## amorphous indium zinc oxide with an atomic In:Zn ratio of 1:3, Zn atom (bonded to 4 O; 3.91 Å from the defect) at an O vacancy holding one H (charge +1; as H on metal; the missing O was bonded to 1 In and 3 Zn; nearest metals In at 1.8 Å, Zn at 2.1 Å, Zn at 2.2 Å, Zn at 2.2 Å and In at 3.3 Å)
HSE06 on r2SCAN geometries results
remark: such values missed their lab check; a learned potential made the glass
electric quadrupole interaction constant C_Q(⁶⁷Zn): 16.6 MHz

## bare (100) facet of MgO, band of the antisymmetric C-H stretch of CH3 bonded to Mg and Si (mixed with the antisymmetric C-H stretch of CH3 bonded to Si; 2 modes per cell) at the reacting site after the step SiMe3(NMe2) → SiMe3* + NMe2*, computational cell 1.4 nm² in area
r2SCAN+rVV10 results
remark: not checked against measurements; the product may have lower forms
IR band intensity per simulation cell (electric field along the surface normal): 5.6 km/mol

## gaseous BO, name: boron monoxide
binary-encounter-Bethe (BEB) theory on Hartree-Fock orbitals with an ωB97M-V threshold results
remark: this method missed its lab check
peak electron-impact TICS: 3.00 Å²

## InGaZnO₄ [#10], vacancy–tungsten complex (Vac_Ga–W_In), ordered-cation cell, In site, coordination number 6 (O), d_avg = 2.19 Å, M = 1 μB (q = +1), M = 0 μB (q = 0), metastable at q = +1
HSE results
remark: the same atoms are lower as another defect
ΔQ (+1/0): 3.45 amu^½ Å
largest shift in atomic position between the relaxed +1 and 0 charge states: 0.19 Å

## the reaction RhCl(PF3)2* → Rh(PF3)2* + Cl* on Rh(211) precovered with 7.9 O per nm², 1.78 nm² cell
harmonic transition-state theory on RPBE//rev-vdW-DF2 results
remark: the surface itself rearranges; the layer rearranges into a higher form than its reference, and a lower one may exist; it may split as it lands; the barrier may be far too high, as the path may not begin at the reactant's lowest pose; the saddle has no imaginary mode on a rigid slab; may be too fast, as any rise to the separated fragments isn't counted
log10(k_f/s⁻¹) at 200 °C: 4.8
log10(k_f/s⁻¹) at 300 °C: 6.2
log10(k_f/s⁻¹) at 400 °C: 7.2

## aqueous-phase Si-C oxidation of Si(OH)₂F-CH₂SiH₃ (cluster model of either SiC or SiCO) by H₂O₂, 3 extra explicit H2O, [etchant] = 1 M, multistep oxidation pathway
ωB97M-V/SMD//B3LYP-D4 results
remark: this method missed its lab check
ΔG of the reactant complex vs. separated reactants (25 °C): 22.5 kJ mol⁻¹
Gibbs free energy of the intermediate (adduct) relative to the separated reactants at 25 °C: 68.0 kJ mol⁻¹
G(product complex) − G(separated reactants) at 25 °C: -292.5 kJ mol⁻¹

## the reaction SiH2I2* → SiH2I* + I* on Si-terminated PtSi(011) (axes b < a < c) precovered with 5.1 F per nm², 1.58 nm² cell
harmonic transition-state theory on r2SCAN+rVV10//rev-vdW-DF2 results
remark: the same calculation in rev-vdW-DF2 missed its lab check on clean surfaces' barriers; the barrier may be too high, as the path starts above the reactants' lowest state; the surface itself rearranges; the layer rearranges into a higher form than its reference, and a lower one may exist
log10 of the backward rate constant in site⁻¹ s⁻¹ at 300 °C and unit coverages: 3.1
log₁₀ of the reaction probability per gas-surface collision at 300 °C, without blocking by the layer: -10.1

## adsorbate-free rutile TiO₂(110), reaction AlMe3 → AlMe2* + Me* (dissociative adsorption), slab model with a 1.15 nm² lateral cell
ωB97M-V//r2SCAN+rVV10 results
remark: r2SCAN+rVV10 missed its lab check on barriers; a barrierless path may exist; other bonds change too; sensitive to the slab's thickness
activation energy for the back reaction: 0.71 eV

## a-SiO₂ with OH coverage of 4.1 nm⁻², C atom (in a molecule with no bond to the surface; bonded to 3 H and N) of intact adsorbed HNEtMe, at a coverage of 0.69/nm²
r2SCAN on r2SCAN+rVV10 geometries results
remark: one small patch, and a learned potential made the glass; the surface is metastable, as it has a lower form; at best metastable, as a reacted form is lower
Bader charge on C in the ground state: 0.38 e
Bader charge on core-ionised C, counting the hole's positive charge: -0.79 e
core-hole-induced increase in the adsorbate's Bader electron count (overestimates CT): 0.08

## m-WO₃(001) (clean), reaction NH3 → NH2* + H* (dissociative adsorption), slab model with a 1.08 nm² lateral cell
RPBE//r2SCAN+rVV10 results
remark: r2SCAN+rVV10 missed its lab check on barriers; the saddle may be that of another motion
ΔE‡ (from the adsorbed state): 2.23 eV
ΔE‡ measured from the infinitely separated reactants: 1.53 eV
activation energy for the back reaction: 0.05 eV

## Co [#194], unsupported 1.19-nm-thick nanosheet with (0001) faces, made, 6 atomic planes, ordered array of 9.6 Cl adatoms per nm² on the upper surface, at 300 K, current flow in the [11̄00] direction
GGA-PBEsol results
remark: not checked against measurements; the adsorbed atoms are so close that they probably repel and overlap
ballistic conductance per unit width for a Fermi level shift of -0.2 eV: 15.6 G₀/nm
ballistic conductance per unit width for a Fermi level shift of -0.1 eV: 15.9 G₀/nm
ballistic conductance per unit width for a Fermi level shift of +0.1 eV: 17.0 G₀/nm
ballistic conductance per unit width for a Fermi level shift of +0.2 eV: 17.7 G₀/nm

## free-standing (1̄11) slab of monoclinic (P21/c) HfO₂ with 6 cation layers, 2 H₂O adsorbed per face, 2 Gd for Hf and 1 O vacancy per 44 Å² cell, dopants in the outermost cation layer
LDA on r2SCAN+rVV10 geometries results
remark: not checked against measurements
dissolution energy of bixbyite Gd₂O₃ with displaced host cations forming monoclinic HfO₂: -0.255 eV per Gd

## a-Al₂SiO₅, reaction Al-O + NH3 → Al-NH2 + H-O of one molecule with one Al-O bond, lowest obtained in a survey of bonds of the same type
r2SCAN on r2SCAN+rVV10 geometries results
remark: the same calculation in r2SCAN+rVV10 missed its lab check on reaction energies; a learned potential made the glass; the search is unsure in glasses with a metal; the attacked bond doesn't fully break
energy change on reaction, starting from the free gas and the gas-free glass (negative when favoured): -0.94 eV

## H-capped 4H-SiC(0001) with 12.2 H per nm² swapped for I (one H on every top Si before exchange), reaction H(surface) + 1/2 I2(g) → I(surface) + 1/2 H2(g), periodic surface cell, 0.98 nm² in area
RPBE//r2SCAN+rVV10 results
remark: r2SCAN+rVV10 missed its lab check on metals; a rebuilt layer, which a real surface needn't reach; on the hexagonally stacked one of this polytype's two terraces
mean reaction energy between zero coverage and this coverage: 1.04 eV

## short-circuited Pt(111)/Hf₀.₅Zr₀.₅O₂(111)/Pt(111) capacitor with the film in the ferroelectric Pca2_1 phase, 6 cation planes thick, ordered alloy, fcc Pt strained to fit the film, abrupt single-domain model, polarization counted from cubic fluorite, with 1/2 O removed for each outermost cation at its top interface, polarized away from the top interface, at the interface that the polarization points away from
r2SCAN+rVV10 results
remark: not checked against measurements
film–electrode spacing, measured from the outermost cations to the first electrode plane: 2.60 Å
buckling Δz of the first electrode plane: 0.58 Å
electrode Bader charge (half nearest the interface): -3.79 e/nm²
average net Bader charge of the outermost O in the film: -1.26 e
maximum height of the film's O atoms above its outermost cation plane: 0.61 Å

## zinc-blende SiGe, tantalum-for-silicon substitution (Ta_Si), an ordered alloy, charge -1, spin 1, about Td symmetry, nucleus: Si with 4 Ge at 2.39 to 2.40 Å, 3.96 Å from the atom with the most spin, mean of 12 alike
HSE results
remark: the isotropic part lacks core polarization
weakest principal silicon-29 hyperfine coupling: -25.1 MHz
²⁹Si hyperfine parameter A_2 (principal values ordered by magnitude): -25.2 MHz
²⁹Si principal hyperfine coupling constant of largest magnitude: -27.4 MHz

## Ni solute at the fcc Cu Σ3 (111)[11̄0] STGB (coherent twin), solute concentration per unit boundary area: 1.51 nm⁻²
GGA-PBEsol results
remark: the same calculation in r2SCAN missed its lab check; the solute's site lies off the boundary plane
E_seg at the most stable site (reference: most stable site in bulk Cu, negative = bound): 0.01 eV

## the gas-phase silylation AlCl3 + Si2Cl6 → Al(SiCl3)Cl2 + SiCl4
r2SCAN-D4//ωB97X-D3(BJ) results
remark: not checked against measurements
enthalpy of reaction at 298 K: 57.7 kJ mol⁻¹

## (2×1) Si(100) with one hydrogen atom chemisorbed on each atom of the surface dimers, etch step (*Si)2(*SiH)Si• + COF2(g) → (*Si)2(*SiH)SiF + COF(g) (the dangling bond taking F from COF2), simulation box with 1.18 nm² in-plane area
r2SCAN+rVV10 results
remark: not checked against measurements
binding energy of the reactant to the surface (negative if bound): -0.23 eV
ΔE_rxn with reactants and products at infinite separation: -0.52 eV
ΔE (separated reactants → adsorbed products): -0.76 eV
desorption energy E_des of the volatile product: 0.24 eV

## gas-phase reaction Ru(CO)4(PF3) → Ru(CO)4 + PF3
a collision-limit estimate on CCSD(T)//PBE0-D3(BJ) results
remark: not checked against measurements
log10 of the upper limit to the high-pressure-limit rate constant (s⁻¹) at 200 °C: 3.4
log10 of the upper limit to the high-pressure-limit rate constant (s⁻¹) at 300 °C: 6.1
log10 of the upper limit to the high-pressure-limit rate constant (s⁻¹) at 400 °C: 8.0

## monoclinic HfO2 [P21/c], Al on Hf's site next to Ti on Hf's site, charge 0, spin 1/2, about C1 symmetry, nucleus: Al with 6 O at 1.85 to 2.10 Å, part of the defect, 2.1 Å from the atom with the most spin
HSE results
remark: a lower, rearranged state exists; the isotropic part lacks core polarization
smallest-magnitude principal value of the ²⁷Al hyperfine tensor: -13.3 MHz
intermediate-magnitude principal component of A(²⁷Al): -15.8 MHz
aluminum-27 A-tensor principal value with the largest magnitude: -15.8 MHz

## gas-phase protolysis Ni(CH2CHCH2)Cp + CH3C(O)OH → Ni(CH3C(O)O)Cp + CH3CHCH2
ωB97M-V//ωB97X-D3(BJ) results
κ(Eckart, 100 °C) at the highest triplet-path TS: 3.1
κ(Eckart, 200 °C) at the highest triplet-path TS: 2
κ(Eckart, 300 °C) at the highest triplet-path TS: 1.6
κ(Eckart, 400 °C) at the highest triplet-path TS: 1.4

## clean platinum (111) surface, ordered monolayer of the alkyne C6H10 (R-C≡CH → RCC* + ½ H2, R = butyl), 5 × 10¹⁴ molecules/cm², 1 per cell
BEEF-vdW on rev-vdW-DF2 geometries results
remark: this kind of calculation missed its lab check; such changes were mostly too negative
work function shift relative to the uncoated surface: -2.16 eV

## amorphous indium gallium oxide with an atomic In:Ga ratio of 3:1, In atom (bonded to 5 O; 3.35 Å from the defect) at interstitial H (charge +1; as a hydroxyl; nearest metals In at 2.5 Å, In at 2.7 Å, In at 2.9 Å, In at 3.2 Å and In at 3.3 Å)
r²SCAN results
remark: such values missed their lab check, which had only other elements; a learned potential made the glass
quadrupole coupling constant C_Q of ¹¹⁵In: 214 MHz
quadrupolar asymmetry parameter η_Q: 0.34